Calculated properties

Formula & Space group & Case & Theory & Result \\
\hline
Ti2In & P63/mmc & - & SevenNet-0 (machine-learned potential) & average volume per atom 19 A^3/atom \\
InCdGaF6 & P312 & neutral fluorine self-interstitial (F_i), 27 atoms per supercell & r²SCAN & calculated largest eigenvalue gap in the neighborhood of the Fermi level 1.675 eV; calculated E_LUMO − E_HOMO 1.018 eV \\